{"formula": "vacant O site near the boundary between non-crystalline SiO₂ and non-crystalline InGaZnO₄ (model 2)", "case": "4.4 Å into the amorphous SiO2 from interface 1, at a site bonded to 2 Si", "xc": "r²SCAN", "remark": "one site in one model; a nearby site is lower; a lower state of another sort isn't counted; not converged with the cell's size; the same calculation in HSE06 missed its lab check", "transition level above valence band of amorphous InGaZnO4 (+2/0) [eV]": 1.08}
{"formula": "amorphous indium gallium zinc oxide with an atomic ratio of In:Ga:Zn = 1:1:2", "case": "O atom (bonded to 3 In and 1 Zn at 2.02 to 2.17 Å), defect-free, quenched sample 2", "xc": "r²SCAN", "remark": "such values missed their lab check; a learned potential made the glass", "quadrupole coupling C_Q of ¹⁷O [MHz]": -1.02, "field-gradient asymmetry η": 0.76}
{"formula": "zero-bias junction of FE Hf₀.₅Zr₀.₅O₂(001) (Pca2_1) with V-terminated VN(111) on both sides", "case": "8 cation planes thick, ordered alloy, rock-salt VN strained to fit the film, abrupt single-domain model, polarization counted from cubic fluorite, planes counted from the interface that the polarization points away from", "xc": "r2SCAN+rVV10", "remark": "not checked against measurements", "density of states at the Fermi level in cation plane 7 [per eV per cation]": 0.0080, "density of states at the Fermi level in cation plane 8 [per eV per cation]": 0.14}
{"formula": "RuSi", "sg": "Pm3̄m", "case": "freestanding nanowire (growth direction [100], diameter 0.93 nm), 16 atoms per repeat, as Ru8Si8, 300 K, current along the wire", "xc": "r²SCAN", "remark": "not checked against measurements; magnetic here, unlike the bulk, perhaps spuriously; functionals differ widely on its moments; its moments gain little, and may vanish with more k-points", "ballistic conductance [G₀]": 7.12, "ballistic conductance per cross-sectional area [×10¹⁵ S/m²]": 0.811, "ratio to the bulk's ballistic conductance per area": 1.87, "ratio to the bulk's conductivity (at the same constant relaxation time)": 0.933, "share of the ballistic conductance in the majority spin channel [%]": 41}
{"formula": "EtCpH adsorbed on Co(0001)", "case": "EtCpH: 1-ethylcyclopentadiene", "xc": "rev-vdW-DF2", "remark": "this method missed its lab check on binding energies", "harmonic free energy of adsorption at 10 Pa (200 °C) [eV]": -0.39, "harmonic free energy of adsorption at 10 Pa (300 °C) [eV]": -0.10, "harmonic free energy of adsorption at 10 Pa (400 °C) [eV]": 0.19}
{"formula": "hydroxylated bixbyite In₂O₃(111) surface with 3.4 bridging OH/nm²", "case": "band of the bend of OH bonded to three In (the lower in wavenumber of 2 such; 3 modes per cell) at the reacting site after the step O-H* + HfCl4 → O-HfCl3* + HCl, 1.8 nm² cell", "xc": "rev-vdW-DF2", "remark": "such values missed their lab check in r2SCAN+rVV10; noisy force constants; the product may have lower forms", "harmonic wavenumber (intensity-weighted mean) [cm-1]": 732}
{"formula": "initially clean amorphous HfO₂ after adsorption of 2.5 HBr/nm²", "case": "1.20 nm² cell", "xc": "r2SCAN+rVV10", "remark": "a rebuilt layer, which a real surface needn't reach; from a provisional projection; one patch of a glass that a learned potential made", "mean Br-Hf ICOHP (added Br bonded to 2 Hf) [eV]": -2.70, "mean Br-Hf bond order ICOBI (added Br bonded to 2 Hf)": 0.46}
{"formula": "beta-Si₃N₄", "case": "Ge at the N position (Ge_N), charge -2, spin 1/2, on the N site with 3 Si at a mean 1.74 Å, about Cs symmetry, nucleus: Si with 4 N at 1.67 to 1.74 Å, 3.05 Å from the atom with the most spin, mean of 2 alike", "xc": "r2SCAN on HSE06 geometries", "remark": "this charge is never the stable one", "net spin on the atom (in its Voronoi cell) [electrons]": 0.034}
{"formula": "CCHCCHC on the (0001) surface of ruthenium precovered with 9.8 oxygen atoms per nm²", "case": "1.02 nm² cell", "xc": "r2SCAN+rVV10//rev-vdW-DF2", "remark": "the same calculation in rev-vdW-DF2 missed its lab check on clean surfaces; the layer rearranges into a higher form than its reference, and a lower one may exist", "formation energy (against CH4(g) and H2(g)) [eV]": 7.49, "change in adsorption energy from the clean surface (positive if weaker) [eV]": 1.93}
{"formula": "Si replacing Sc at the Σ11(113)[11̄0] symmetric tilt GB of L1_2-Al₃Sc", "case": "one solute atom per 1.11 nm²", "xc": "r²SCAN", "remark": "not checked against measurements", "Rice-Wang change in the work of separation per solute atom (negative if embrittling) (solute at its most stable site on either fracture surface) [eV]": -0.14, "change in the work of separation per area (solute at its most stable site on either fracture surface) [J/m²]": -0.02, "free-surface segregation energy from a substitutional site in bulk Al3Sc (negative if bound) (solute at its most stable site on either fracture surface) [eV]": -1.50}
{"formula": "cation-deficient wurtzite GaN with 6.25% of cation sites vacant to compensate Ge on 18.8% of cation sites", "case": "stress-free, one quasi-random Ga36Ge9N48 cell", "xc": "PBEsol", "remark": "not checked against measurements", "static permittivity perpendicular to c (at fixed strain)": 10.37, "static permittivity along c (at fixed strain)": 11.53}
{"formula": "Si-Si bond cleavage by aqueous OH⁻ in the Si(OSiH₃)₃-SiH₃ cluster model of silicon beneath its native oxide", "case": "3 further explicit waters, etchant at 1 mol/L, associative path", "xc": "ωB97M-V/SMD//B3LYP-D4", "remark": "this method missed its lab check; in ωB97M-V/SMD it lies below a neighboring minimum, so is no barrier from that side", "Gibbs energy of the third transition state relative to the separated reactants (H transfer, 25 °C) [kJ/mol]": -17.4}
{"formula": "thermal atomic layer deposition of CoSi on the Co/Si-terminated CoSi(100) surface using Co(iPr-DAD)2 followed by SiH₃N(CH₃)₂", "case": "doses: 10 Pa for 2 s then 100 Pa for 10 s, with 5 s purges, iPr-dad: 1,4-diisopropyl-1,4-diazabutadiene", "xc": "a mean-field microkinetic model on r2SCAN+rVV10//rev-vdW-DF2 (worse than guessing on published processes)", "remark": "this model missed its lab check; growth from the precursor alone may be false; the model has no sink for the precursor's carbon, so any that stays limits growth; the slab's lower magnetic state isn't used; no growth of CoSi, with solid Si3N4 favoured; that may be false, as this functional puts deposition too far uphill", "net Co growth per cycle (100 °C) [atoms/nm²]": 0.00, "net Si growth per cycle (100 °C) [atoms/nm²]": 0.00, "net Co growth per cycle (200 °C) [atoms/nm²]": 0.00, "net Si growth per cycle (200 °C) [atoms/nm²]": 0.00}
{"formula": "O vacancy near the interface of HfO₂ on SiO₂ on Si(001)", "case": "1.1 Å into the amorphous HfO2 from interface 2, the first interface of SiO2 with HfO2, at a site bonded to 3 Hf, Fermi level at the VBM of Si, against O2 molecules", "xc": "HSE06", "remark": "one site in one model; not converged with the cell's size; a lower structure may be missing; not checked against measurements", "formation energy (charge +2) [eV]": 4.73}
{"formula": "clean Rh(111) surface", "case": "surface Rh atom (bonded to 9 Rh, and to F of the adsorbate; level with the adsorbate-free surface's top heavy atom; one of 2 alike) beside intact adsorbed SF4, coverage 1.01 per nm²", "xc": "PBEsol ΔSCF on r2SCAN+rVV10 geometries", "remark": "its lab check passed, but had no case like this", "core-level Rh 3d5/2 binding energy (from the Fermi level, calibrated to one measured line) [eV]": 306.91, "core-level Rh 3d5/2 binding-energy shift (relative to the substrate's own line) [eV]": -0.31}
{"formula": "Nb", "sg": "Im3̄m", "case": "interstitial N (Nᵢ)", "xc": "RPBE + defect scattering theory", "residual resistivity in the dilute limit [μΩ cm per at.%]": 4.73}
{"formula": "Mo single atom + V_S(top) + V_S(bottom), nearest pair, in free-standing 1T-ZrS₂ monolayer", "case": "at the transition state for passing through", "xc": "r2SCAN+rVV10", "distance from the sheet's mid-plane [Å]": 0.00, "Bader charge of Mo [e]": -0.18, "shortest Mo-S distance [Å]": 2.48, "shortest Mo-Zr distance [Å]": 2.49, "deformation energy of the sheet [eV]": 1.39}
{"formula": "the reaction Al(CH3CH(CH2)CH3)3F* → Al(CH3CH(CH2)CH3)3* + F* on Al-terminated γ-TiAl(110)", "xc": "RPBE//rev-vdW-DF2", "remark": "only an estimate, as no saddle converged", "activation barrier from the adsorbed reactant [eV]": 1.06}
{"formula": "ScAl", "sg": "Pm3̄m", "case": "bound H–vacancy pair, with the vacancy on the Al site,", "xc": "RPBE on rescaled r2SCAN geometries", "remark": "not checked against measurements", "log10 of the vacancies per host atom needed to trap half of the H (100 °C)": -8.4, "log10 of the vacancies per host atom needed to trap half of the H (400 °C)": -4.9, "log10 of the vacancies per host atom needed to trap half of the H (800 °C)": -3.2}
{"formula": "zinc-blende phase of Al₀.₇₅Sc₀.₂₅N in which zinc substitution for 6.25% of the cations is compensated by vacancies on 2.08% of the nitrogen sublattice", "case": "stress-free, one quasi-random Al33Sc12Zn3N47 cell", "xc": "r2SCAN+rVV10", "mean Bader charge of Al [e]": 2.48, "mean Bader charge of Sc [e]": 1.85, "mean Bader charge of Zn [e]": 0.92, "mean Bader charge of N [e]": -2.28}
{"formula": "a-SiO₂ with 4.1 surface OH sites per nm²", "case": "etch step (*O)SiF3 + HCOOH(g) → *OH + SiF3(OCHO)(g) (HCOOH breaking the last Si-O back bond; once the site has reacted with 2 HF), at the Si that starts bonded to F at 1.56, F at 1.57, F at 1.57 and O at 1.60 Å, whose 1.60 Å bond breaks, 1.45 nm² cell", "xc": "r2SCAN+rVV10", "remark": "this method missed its lab check on barriers; a higher saddle may lie on the way; one patch of a glass that a learned potential made; one site of one small amorphous model; the saddle covers only a later part of the step; the saddle covers only part of the step; the surface is metastable, as it has a lower form", "reverse barrier (from the adsorbed products) [eV]": 0.11}
{"formula": "non-crystalline InGaZnO₄ formed by cooling at 270 kelvin per picosecond", "case": "O atom (bonded to 2 Ga and 2 Zn; 3.95 Å from the defect) at an O vacancy (charge 0; the missing O was bonded to 2 In, 1 Ga and 1 Zn; nearest metals Zn at 1.8 Å, In at 1.9 Å, In at 2.7 Å, Ga at 3.3 Å and Ga at 3.5 Å)", "xc": "HSE06 on r2SCAN geometries", "remark": "such values missed their lab check; a learned potential made the glass; includes a lasting rearrangement of the glass; the sign means little, as η is near 1", "quadrupole coupling C_Q of ¹⁷O [MHz]": 2.88}
{"formula": "the gas-phase ion-pair formation e⁻ + Sn(iPr)(NMe2)2 → Sn(NMe2)2⁻ + iPr⁺ + e⁻", "xc": "B2GP-PLYP-D3(BJ)//ωB97X-D3(BJ)", "remark": "not checked against measurements", "thermochemical threshold energy at 0 K [eV]": 7.52}
{"formula": "decomposition of chemisorbed or physisorbed CH₃CH(CH)CH₃ to surface-bound CH₃CH(C)CH₃ and H on Al/Ni-terminated NiAl(110)", "xc": "RPBE//rev-vdW-DF2", "remark": "not checked against measurements", "reaction energy (each species adsorbed separately) [eV]": -0.24}